Crystal  Symmetry  Case  Theory  Remark  Result
Mn12Al23Tl  Amm2  -  r²SCAN  not the ground state  near-Fermi-level density of states (DOS, window half-width ≈ 0.4 eV) 0.453 states/eV per atom; near-E_F spin polarization -28.33 %; largest single-site spin moment (m_max) 2.892 μB
AgZn2MnS4  I-42m  Sb substituting for S, 1 in 16  r²SCAN  -  near-Fermi-level density of states (DOS, window half-width ≈ 0.4 eV) 0.266 states/eV per atom; near-E_F spin polarization 76.80 %; net μ_spin per cell 15.01 μB; largest single-site spin moment (m_max) 4.015 μB
HfTiNbSi6  Cm  neutral Si vacancy (VSi) (next to 4 Hf, 1 Nb and 4 Si), 36-atom cell  LDA  -  near-Fermi-level density of states (DOS, window half-width ≈ 0.4 eV) 0.650 states/eV per atom
LaZnRhGe2  I-4m2  neutral Rh vacancy, 25-atom cell  SG4  -  near-Fermi-level density of states (DOS, window half-width ≈ 0.4 eV) 0.438 states/eV per atom
YRhPt  Imma  neutral Rh-on-Pt antisite, 36-atom cell  HSE06  -  near-Fermi-level density of states (DOS, window half-width ≈ 0.4 eV) 0.603 states/eV per atom
InB4N4P  R3m  As incorporated on the P sublattice (AsP), 14.3% As  MGGAC  -  near-Fermi-level density of states (DOS, window half-width ≈ 0.4 eV) 0.123 states/eV per atom
MgY2Cu2  P4/mbm  neutral Mg-on-Y antisite (MgY), 30-atom cell  LDA  -  near-Fermi-level density of states (DOS, window half-width ≈ 0.4 eV) 0.824 states/eV per atom
Sc4RhPdGa2  R-3m  W substituting for Sc (next to 4 Ga, 3 Pd and 1 Rh), 1 in 16  r2SCAN-L  -  near-Fermi-level density of states (DOS, window half-width ≈ 0.4 eV) 0.614 states/eV per atom
RuCo6  R-3m  Fe incorporated on the Co sublattice (FeCo) (site 3 of 3), 16.7% Fe  PBEsol  -  near-Fermi-level density of states (DOS, window half-width ≈ 0.4 eV) 1.303 states/eV per atom; near-E_F spin polarization -34.08 %; net μ_spin per cell 9.891 μB; largest single-site spin moment (m_max) 2.455 μB
SrLaNi10  Pmmm  -  r²SCAN  -  near-Fermi-level density of states (DOS, window half-width ≈ 0.4 eV) 0.956 states/eV per atom; near-E_F spin polarization -60.13 %; largest single-site spin moment (m_max) 0.570 μB
HfNb7C6Si2  P3m1  P incorporated on the C sublattice (PC) (site 2 of 6), 4.17% P  r²SCAN  -  near-Fermi-level density of states (DOS, window half-width ≈ 0.4 eV) 0.388 states/eV per atom
RuPtAl4  R-3m  neutral Ru-on-Al antisite (RuAl) (4-fold site), 24-atom cell  r²SCAN  -  near-Fermi-level density of states (DOS, window half-width ≈ 0.4 eV) 0.495 states/eV per atom
AuCu2GaTe4  I-42m  neutral Au self-interstitial (Au(i)), 32-atom cell  PBEsol  -  near-Fermi-level density of states (DOS, window half-width ≈ 0.4 eV) 0.454 states/eV per atom
Ba5Ag3  Fmmm  -  HSE06  -  near-Fermi-level density of states (DOS, window half-width ≈ 0.4 eV) 0.792 states/eV per atom
Sr2RuZnO6  C2/m  K substituting for Sr, 1 in 8  r²SCAN  doubtful: two programs disagree under PBEsol  near-Fermi-level density of states (DOS, window half-width ≈ 0.4 eV) 0.333 states/eV per atom; near-E_F spin polarization 94.85 %; net μ_spin per cell 7 μB
ordered Ga0.8Al0.2As0.2Sb0.8  R3m  -  BEEF-vdW  -  near-Fermi-level density of states (DOS, window half-width ≈ 0.4 eV) 0.051 states/eV per atom
pentaniobium trisilicide  Fmmm  -  r2SCAN+rVV10  -  near-Fermi-level density of states (DOS, window half-width ≈ 0.4 eV) 0.389 states/eV per atom
CaAu10Ag2  P-1  Li substituting for Ag, 1 in 4  HSE06  doubtful  near-Fermi-level density of states (DOS, window half-width ≈ 0.4 eV) 0.220 states/eV per atom
PdNiGe  P4/nmm  Mo substituting for Pd, 25% Mo  PBEsol  -  near-Fermi-level density of states (DOS, window half-width ≈ 0.4 eV) 0.630 states/eV per atom
KV5S8  C2/m  -  PBEsol  -  near-Fermi-level density of states (DOS, window half-width ≈ 0.4 eV) 0.608 states/eV per atom; near-E_F spin polarization 3.32 %; largest single-site spin moment (m_max) 0.316 μB
Hf4Zr2GaSb2  Amm2  -  HISS  -  near-Fermi-level density of states (DOS, window half-width ≈ 0.4 eV) 0.277 states/eV per atom; formation energy referenced to the P-62m phases of Hf6GaSb2 and Zr6GaSb2 -29.66 meV per atom
Ti3AgCu4  Pmm2  -  SG4  -  near-Fermi-level density of states (DOS, window half-width ≈ 0.4 eV) 0.823 states/eV per atom
Pt4Ag5  I4/mmm  neutral Pt vacancy, 27-atom cell  optB88-vdW  -  near-Fermi-level density of states (DOS, window half-width ≈ 0.4 eV) 0.645 states/eV per atom
Y4Ni2InSn4  P-1  neutral Y vacancy (VY) (16-fold site), 33-atom cell  vdW-DF-cx  -  near-Fermi-level density of states (DOS, window half-width ≈ 0.4 eV) 0.563 states/eV per atom